[r2SCAN+SOC] monoclinic In2Ag2Au7 (space group C2/m), neutral Ag antisite on the Au site (10-fold site), relative to the pure elements, supercell of 33 atoms (remark: doubtful: it includes the strain energy of another functional's geometry): formation energy = 0.3 eV
[HSE06] TiNiAl2 (space group P3m1), (11-20) surface, 8.4 Å film: work function = 3.5 eV
[r2SCAN+rVV10] monoclinic CoCuBaF6 (space group C2): largest spin moment on one atom = 2.711 μB
[MACE-MPA-0 (machine-learned potential)] triclinic Ba4Te2PS7 (space group P1), near pair (remark: doubtful: the cells may differ in a second way, such as a distortion that only some of them made, so their differences needn't come from the stated change): interaction energy of the pair (negative for attraction) = -3.398 eV
[HSE06] Fe2P2O7 (space group P21/c): net magnetic moment = 0.7 μB/atom
[HSE06] Cu2ZnI4 (space group P-42m), Hg substituting for Zn, 1 in 4: lattice constant a = 6.152 Å, lattice constant c = 6.046 Å, mean distance from the doped site to its 4 nearest neighbours = 2.827 Å, change in volume per atom = 1.640 %
[optB88-vdW] monoclinic Bi2In2Au3 (space group C2/m): density of states within about 0.2 eV of the Fermi level = 0.385 states/eV per atom
[r2SCAN] Y3Zn2Ga4 (space group C2/m), Cd substituting for Ga (next to 2 Ga and 1 Zn), 1 in 12: substitution energy = 0.8 eV
[r2SCAN] triclinic W3MoZr2O16 (space group P1) (remark: doubtful): mean electron effective mass = 3.18 m_e
[r2SCAN] cubic GaCuY2(110) (space group Fm-3m), 4.9 Å thick layer: mean distance to the nearest neighbour = 2.831 Å, distance between the film's outermost nuclei = 2.596 Å, shortest distance between two atoms = 2.755 Å
[r2SCAN] Ta2W3Si10 (space group C2/m): density of states within about 0.4 eV of the Fermi level = 0.218 states/eV per atom
[OFR2] trigonal In3AgPdIrY3 (space group P3), neutral interstitial Ir, relative to the pure elements, supercell of 27 atoms (remark: doubtful: it includes the strain energy of another functional's geometry): formation energy = 1.1 eV